First-principles data

NiCr2TiO6 (R3) was studied in r2SCAN+U, where its effective density of valence states at 300 K equals 1.3e+21 per cm³, its distance to the next valence band of its spin equals 0.01 eV and its distance to the valence top of the other spin equals 0.67 eV.